With DFT (LDA), we obtain for a (10-10) film of Pd (about 9 Å thick, with Co for the outermost Pd) a computed energy band gap of 0.00 eV. With HSE06@PBE, we obtain for ZnCd2S2Se (No. 119) a computed minimum vertical band gap of 1.902 eV.